Simulation summary

## Pb7S2Te5 (P-1), Al substituting for Pb (next to 6 Te), 1 in 14
r²SCAN results
lattice constant a: 4.491 Å
unit-cell parameter b: 9.967 Å
lattice parameter c: 10.98 Å
average of the 6 shortest interatomic distances from the doping site: 2.960 Å
volumetric strain based on volume per atom: -2.276 %

## SrCu2In5 (C2/m)
r²SCAN results
lattice constant a: 11.57 Å
unit-cell parameter b: 7.798 Å
lattice parameter c: 4.391 Å
mass density: 7.135 g/cm^3
mean nearest-neighbour (NN) spacing: 2.728 Å
β (conventional cell): 112.1 degrees

## WAl4 (Cm), In substituting for Al (site 2 of 7), 1 in 24
r²SCAN results
lattice constant a: 5.252 Å
unit-cell parameter b: 17.78 Å
lattice parameter c: 5.251 Å
average of the 13 shortest interatomic distances from the doping site: 2.947 Å
volumetric strain based on volume per atom: 1.563 %

## RbNaTa2O6 (P4/mmm), K substitutional on Rb, 1 out of 4
r²SCAN results
lattice constant a: 3.989 Å
lattice parameter c: 7.971 Å
average of the 12 shortest interatomic distances from the doping site: 2.838 Å
volumetric strain based on volume per atom: -0.385 %